According to r²SCAN, Pd1 Zn3(112) in I4/mmm has a work function of 4.69 eV.
According to GGA-PBEsol, B4 Mg1 Nb1(0001) in P6/mmm has a work function of 3.58 eV.
According to r²SCAN, Cd1 Cu2 Ge1 O4(010) in Pmn2_1 has a work function of 4.50 eV.
At the r²SCAN level, Fe1 Pd4(310) in I4/m shows a work function of 4.74 eV.
At the r²SCAN level, B3 Re1(11-20) in P-3m1 shows a work function of 5.12 eV.
At the r²SCAN level, the (411) surface of Mo4RuSi3 in I4/mcm shows a work function of 4.46 eV.
According to r²SCAN, Ba1 O8 Ru2(11-1) in C2/m has a work function of 6.13 eV.
At the GGA-PBEsol level, Al2 O1 Y6(111) in Fm-3m shows a work function of 3.56 eV.
At the r²SCAN level, Fe1 Gd1 Ni4(131) in Cmmm shows a work function of 4.01 eV.
According to r²SCAN, the (0001) surface of Ge2Te3 in R-3m has a work function of 4.99 eV.
According to r²SCAN, the (10-11) surface of ScRh2In in P63/mmc has a work function of 3.79 eV.
According to r²SCAN, D019 Co3Pt(10-10) has a work function of 4.96 eV.